Computed values

| crystal | case | method | remark | result |
|---|---|---|---|---|
| acetic acid adsorbed on chlorinated monoclinic HfO2(-111), with 2.3 terminal Cl and 6.9 bridging Cl per nm² | coverage 0.76 per nm², intact | r²SCAN+rVV10 | not checked against measurements | energy of adsorption, negative when adsorption is favorable -0.68 eV |
| atomic Cl adsorbed on hydroxylated bixbyite Y2O3(111), with 3.1 bridging OH per nm² | coverage 0.52 per nm² | r²SCAN+rVV10 | not checked against measurements; the gap nearly closes, so it's sensitive to the cell and method | energy of adsorption, negative when adsorption is favorable -2.43 eV; binding energy relative to ½ Cl2 (negative = more stable than ½ Cl2) -1.12 eV |
| AlMe3 adsorbed on Cu(100), with half a layer of Cl in fourfold hollows (c(2×2)) | undissociated, 0.99 molecules/nm² | vdW-DF2 | not checked against measurements; may include a relaxation of the slab itself; counts from the monomer, though the vapour can be largely dimers | energy of adsorption, negative when adsorption is favorable -0.46 eV |
| Zr(NEt2)4 adsorbed on α-cristobalite SiO2(101) with 4.9 single silanols per nm² | undissociated, 0.61 molecules/nm² | HSE06-D3//r²SCAN+rVV10 | the same calculation in r2SCAN+rVV10 missed its lab check; at best metastable, as a reacted form is lower in r2SCAN+rVV10 | energy of adsorption, negative when adsorption is favorable -1.20 eV |
| Al(C2H5)3/NiAl(110) adsorption system (Al/Ni-terminated, 2.1 CH2CHCH2/nm² preadsorbed) | lateral cell area: 0.94 nm² | r²SCAN+rVV10//rev-vdW-DF2 | the same calculation in rev-vdW-DF2 missed its lab check on clean surfaces | Ead (negative = bound) -1.18 eV; weakening of adsorption relative to the clean surface (positive if weaker) 0.20 eV |
| octafluorocyclobutane adsorbed on bare NiSi(010), in the setting Pnma, whose b is the shortest axis | undissociated, 0.89 molecules/nm² | vdW-DF2 | not checked against measurements; the thin slab distorts; the surface is metastable, as it has a lower form; at best metastable, as a reacted form is lower in r2SCAN+rVV10 | energy of adsorption, negative when adsorption is favorable -0.31 eV |
| HfCl4 on C(111):H (diamond, one H per topmost C) | undissociated, 1.14 molecules/nm² | rev-vdW-DF2//r²SCAN+rVV10 | not checked against measurements | energy of adsorption, negative when adsorption is favorable -0.34 eV |
| EtCOOH adsorbed on Ru(0001), with a quarter layer of O in hcp hollows (2×2) | undissociated, 0.99 molecules/nm² | r²SCAN+rVV10 | not checked against measurements | energy of adsorption, negative when adsorption is favorable -1.48 eV |
| atomic Cl adsorbed on Si-terminated tetragonal MoSi2(112) precovered with 3.2 Cl per nm² | lateral cell area: 1.24 nm² | RPBE//rev-vdW-DF2 | the same calculation in rev-vdW-DF2 missed its lab check on clean surfaces | Ead (negative = bound) -3.15 eV; weakening of adsorption relative to the clean surface (positive if weaker) 0.30 eV |
| TiF4 adsorbed on bare Rh(111) | coverage 1.01 per nm², intact | r²SCAN+rVV10 | this method missed its lab check | energy of adsorption, negative when adsorption is favorable -0.92 eV |
| HN(CH3)2 on Al-terminated θ-CuAl2(001) | - | rev-vdW-DF2 | this method missed its lab check | Ead (negative = bound) -1.21 eV; formation energy taking CH4(g), NH3(g) and H2(g) as reference states 0.68 eV |
| SiMe3Cl adsorbed on fluorinated anatase TiO2(101), with 5.2 terminal F and 5.2 bridging F per nm² | undissociated, 0.86 molecules/nm² | RPBE-D3//r²SCAN+rVV10 | not checked against measurements | energy of adsorption, negative when adsorption is favorable -0.38 eV |
| AlCl3 adsorbed on Si(100)-(2×1) with one OH and one H per dimer, all OH on the same side of the row | undissociated, 0.85 molecules/nm² | r²SCAN+rVV10 | not checked against measurements; counts from the monomer, though the vapour can be largely dimers | energy of adsorption, negative when adsorption is favorable -2.00 eV |
| aniline adsorbed on amorphous Si2N2O with 1.7 NH2, 3.4 OH and 3.4 NH per nm² | undissociated, 0.85 molecules/nm² | HSE06-D3//r²SCAN+rVV10 | not checked against measurements; one small patch, and a learned potential made the glass; the surface is metastable, as it has a lower form | energy of adsorption, negative when adsorption is favorable -0.89 eV |
| adsorbed CH3I on the Si-terminated (011) facet of IrSi (axes chosen so that b < a < c) | - | r²SCAN+rVV10//rev-vdW-DF2 | the same calculation in rev-vdW-DF2 missed its lab check | Ead (negative = bound) -0.71 eV; formation energy taking CH4(g), HI(g) and H2(g) as reference states 0.02 eV |
| trifluoroacetylacetone (enol) adsorbed on Si0.5Ge0.5(100)-(2×1), with one H on each dimer atom | coverage 0.82 per nm², intact | r²SCAN+rVV10 | not checked against measurements; one random arrangement of the alloy; at best metastable, as a reacted form is lower in r2SCAN+rVV10 | energy of adsorption, negative when adsorption is favorable -0.40 eV |